Calculated properties

formula & space group & system & method & remark & result \\
\hline
InGaZnO4 (R3m) with Nb on 11.1% of the Zn sites (1.4×10²¹ cm⁻³) & - & crystal with Ga and Zn in separate layers, periodic array of neutral dopants, at the undoped r2SCAN lattice, no spin-orbit coupling & LAK on r²SCAN geometries & not checked against measurements & calculated band gap of the undoped host 1.981 eV \\
zinc-blende GaSb & F-43m & Ti on Ga's site & HSE06 hybrid DFT & an unsure finite-size correction; unreliable, as a larger cell changes the relaxation energy greatly; this method missed its lab check on levels & relaxation energy (hole capture at charge -1) 0.07 eV \\
S_Al at the (112)[1-10] symmetric tilt grain boundary in θ-CuAl2 & - & 1 solute atom per 0.83 nm² & GGA-PBEsol & not checked against measurements; the fracture surfaces are metastable & Rice-Wang change in the work of separation per solute atom (negative if embrittling) (solute left where the cleavage finds it) -1.31 eV \\
solid Mo(C12H21N2)2(NtBu)O (C12H21N2 has SMILES Cc1c(C(C)(C)C)n[n-]c1C(C)(C)C) & - & molecular crystal, SG P-1, 4 f.u./primitive cell & r²SCAN-D4//rev-vdW-DF2 & the same calculation in rev-vdW-DF2 missed its lab check on differences between like compounds & static sublimation energy (no vibrations) 145.0 kJ/mol; sublimation enthalpy at 298 K (estimated as the static energy minus 2RT) 140.1 kJ/mol; D4 dispersion part of the static sublimation energy 104.3 kJ/mol \\
amorphous In-Ga mixed oxide with a molar In-to-Ga ratio of 1:2 & - & In atom (neighbours O at 2.09, 2.15, 2.18 and 2.20 Å; nearest metal Ga at 3.23 Å; 1.9 Å from the defect) with the most spin in its sphere at an O vacancy (charge +1; the missing O was bonded to 1 In and 2 Ga; nearest metals In at 1.9 Å, Ga at 1.9 Å, Ga at 2.3 Å, Ga at 3.1 Å and Ga at 3.7 Å) & LAK on r²SCAN geometries & not checked against measurements; a learned potential made the glass; the isotropic part lacks core polarization; this form is never the stable one in HSE06 & isotropic ¹¹⁵In hyperfine coupling 2088 MHz; principal ¹¹⁵In hyperfine value (smallest in size) 2019 MHz; principal ¹¹⁵In hyperfine value (middle in size) 2023 MHz; principal ¹¹⁵In hyperfine value (largest in size) 2221 MHz \\
vacant O site near the boundary between non-crystalline SiO2 and non-crystalline InGaZnO4 & - & 2-coordinated site (all Si) in amorphous SiO2, 5.6 Å away from interface 2 & HSE06 hybrid DFT & one site in one model; this method missed its lab check & isotropic Si-29 hyperfine coupling of the atom with the most spin (charge state +1) -359.6 MHz \\
reaction Co(Cp)* → Co(cyclo[CCHCHCHCH])* + H* on Si-terminated CoSi2(111) & - & - & RPBE//rev-vdW-DF2 & this method puts whole depositions too far uphill & reaction energy (each species adsorbed separately) 0.61 eV \\
amorphous WO3 surface bearing 4.1 OH groups per square nanometer, a model of the native oxide on W metal & - & reaction RuO4 → RuO4 (which only trades O with the surface, and is left with no bond to it), surface cell area 1.46 nm² & ωB97M-V//r²SCAN+rVV10 & not checked against measurements; a product has no bond to the surface, and might desorb; one patch of a glass that a learned potential made & reaction energy (from the separated reactants to the adsorbed products) -0.58 eV \\